Calculated properties

Au(001)/orthorhombic perovskite-structured CaTiO3(001) stack | r2SCAN+rVV10 (remark: this method failed a lab check: a work of adhesion's change between two substrates) | W_sep 0.79 J m⁻² | effective work of adhesion min(W_sep, 2γ_metal) 0.79 J m⁻² | contact angle 116 deg
vertical PtSSe/ZrSeS heterostructure of monolayers | r2SCAN+rVV10 with HSE06 band edges (remark: this method failed a lab check: barrier for holes) | valence band offset of ZrSeS with respect to PtSSe -0.193 eV
Tl(0001)/B-type pentoxide-structured Nb2O5(100) stack | r2SCAN+rVV10 with HSE06 band edges | n-type Schottky barrier height 0.33 eV
a-Al2O3 covered by crystalline NbYN2, interfacial oxygen 2 nm⁻² | r²SCAN (remark: a learned potential made the glass) | vacuum work function of the separated metal slab 3.909 eV | work of adhesion W_ad for rigid separation 3.352 J m⁻²